Calculated properties

With r2SCAN meta-GGA, we obtain for an In atom (bonded to 6 O; 3.33 Å from the defect) at an O vacancy holding one H (charge +1; as H on metal; the missing O was bonded to 3 Ga; nearest metals Ga at 1.6 Å, Ga at 2.1 Å, Ga at 2.7 Å, Ga at 2.8 Å and In at 3.3 Å) in a-InGaZnO₄ model prepared by cooling at 3 K/ps (remark: not checked against measurements; a learned potential made the glass; includes a lasting rearrangement of the glass; without the cell's charged background, about 0.2 eV higher per unit of positive charge; with the core hole its sign may differ) an initial-state In 1s core-level binding energy shift relative to the In average in the defect-free film of -0.10 eV and an In 1s binding energy shift in the initial-state approximation, relative to the same atom without the defect of 0.15 eV.